Computed values

Calculations on PdPt₄MgSb (P4/mmm, no. 123) (-1.5% (001) biaxial strain) with MACE-MPA-0 (machine-learned potential) yield an energy relative to the unstrained structure of 4.715 meV/atom and an average in-plane stress (σ_xx + σ_yy)/2 (tensile > 0) of -3.043 GPa. With GGA-PBEsol, we obtain for Sn₂FeRhSr₂ (P4̄m2, no. 115) (remark: not the ground state) a mass density of 6.249 g/cc, a mean nearest-neighbor separation of 2.839 Å, a cell length a of 4.579 Å, a unit-cell edge length c of 7.240 Å and a Sn-site bond length averaged over the 4 nearest neighbours of 2.646 Å.